DFT results

| compound | space group | case | method | remark | result |
|---|---|---|---|---|---|
| diamond cubic Si | No. 227 | Sb-N pair (Sb_{Si}–N_{i}), charge +1, spin 1/2, about Cs symmetry, nucleus: Si with 4 Si at 2.33 to 2.36 Å, 3.72 Å from the atom with the most spin, mean of 2 alike | r2SCAN on HSE06 geometries | sensitive to the k-mesh | N↑ − N↓ in the atom's Voronoi cell 0.031 electrons |
| 4H-SiC | P63mc | interstitial N next to interstitial O, 4H polytype, charge 0, spin 1/2, about Cs symmetry, nucleus: Si with 4 C at 1.84 to 1.89 Å, 2.67 Å from the atom with the most spin, mean of 2 alike | r2SCAN on HSE06 geometries | this charge is never the stable one | N↑ − N↓ in the atom's Voronoi cell 0.067 electrons |
| beta-Si3N4 | - | Mg-H pair (Mg_{Si}–H_{i}), charge 0, spin 1/2, about Cs symmetry, nucleus: Si with 4 N at 1.72 to 1.74 Å, 1.74 Å from the atom with the most spin | HSE06 | - | N↑ − N↓ in the atom's Voronoi cell 0.001 electrons; spin-up minus spin-down s occupation in the atom's PAW sphere -0.003 electrons; local p-channel spin population (PAW-sphere projection) -0.008 electrons; d contribution to the site's PAW-sphere spin magnetisation 0.006 electrons |
| α-quartz SiO2 | No. 154 | P-H pair (P_{Si}–H_{i}), charge +1, spin 1/2, about C1 symmetry, nucleus: Si with 4 O at 1.59 to 1.68 Å, 2.83 Å from the atom with the most spin | HSE06 | this charge is never the stable one | N↑ − N↓ in the atom's Voronoi cell 0.001 electrons; d contribution to the site's PAW-sphere spin magnetisation 0.001 electrons |
| monoclinic HfO2 | No. 14 | N-N pair (N_{i}–N_{i}), charge +1, spin 1/2, about C1 symmetry, nucleus: Hf with 7 O at 2.05 to 2.36 Å and 1 N at 2.31 Å, 3.35 Å from the atom with the most spin | PBEsol on HSE06 geometries | this charge is never the stable one | N↑ − N↓ in the atom's Voronoi cell 0.015 electrons |